DFT results

## a-InGaZnO4 cooled at a rate of 3 × 10¹² K/s, O atom (bonded to 2 In and 2 Ga; 2.53 Å from the defect) at an O vacancy (charge +2; the missing O was bonded to 2 In and 1 Ga; nearest metals In at 2.0 Å, Ga at 2.1 Å, Ga at 2.5 Å, In at 2.7 Å and Ga at 3.3 Å)
r²SCAN results
remark: not checked against measurements; a learned potential made the glass; without the cell's charged background, about 0.2 eV higher per unit of positive charge; with the core hole its sign may differ
initial-state O 1s binding-energy shift (relative to its element's mean in the defect-free film): 0.53 eV
initial-state O 1s binding-energy shift (relative to the same atom without the defect): -0.20 eV

## amorphous In-Ga oxide (In:Ga = 1:2), O atom (bonded to 1 In and 2 Ga; 2.66 Å from the defect) at an O vacancy (charge 0; the missing O was bonded to 3 Ga; nearest metals Ga at 1.5 Å, In at 2.2 Å, Ga at 2.8 Å, Ga at 2.9 Å and Ga at 3.4 Å)
r²SCAN results
remark: not checked against measurements; a learned potential made the glass; with the core hole its sign may differ
initial-state O 1s binding-energy shift (relative to its element's mean in the defect-free film): 0.25 eV
initial-state O 1s binding-energy shift (relative to the same atom without the defect): -0.10 eV